Computed values

Crystal  Space group  Method  Remark  Bulk elastic modulus [GPa]
Mg₅CuNi₂O₈  P4/mmm, #123  DFT-PBEsol  doubtful  173